Calculations on the recoil ejection of Ge from the surface of Ge(100)-(2×1), with one Cl on each dimer atom (kick along the outward normal to the Ge atom, which has 4 Ge-Ge bonds to the surface and lies 3.28 Å below the highest atom, 1.28 nm² cell at 0 K, one trajectory after a recoil of 10.42 eV) with r2SCAN molecular dynamics yield a F_restoring on Ge at t = 283.16 fs of 0.27 eV/Å.